Calculated properties

B3LYP gives ZnBr<sub>2</sub> (I4<sub>1</sub>/acd) (remark: it relaxed far from the starting structure) a formation energy of -1.11 eV per atom. When ZnBr2 (I41/acd) is measured, the formation enthalpy is -328.7 kJ/mol (298 K).
HSE06+D3 predicts that SrO<sub>2</sub> (I4/mmm) has a formation energy of -2.05 eV per atom. In the lab, SrO2 (I4/mmm) shows a formation enthalpy of -156.4 kcal/mol (single crystal, 298 K).